Simulation summary

With r²SCAN+rVV10, we obtain for the reaction Si-H* + HfCp(NMe2)3 → Si-NMe2* + HfH(C5H5)(NMe2)2 (ligand's swap with surface hydrogen) on silicon (100)-(2×1) surface, dimer dangling bonds each saturated by one H (1.18 nm² cell) (remark: not checked against measurements) a binding energy before reaction (negative if bound) of -0.66 eV, a reaction energy after desorption of the gaseous product, relative to the separated reactants of 0.35 eV, a reaction energy ΔE, separated reactants → adsorbed products (before desorption) of -0.25 eV and a desorption energy of the gaseous product of 0.60 eV.